HSE gives CrSO₄ (space group Cmcm) a calculated smallest direct gap of 2.93 eV.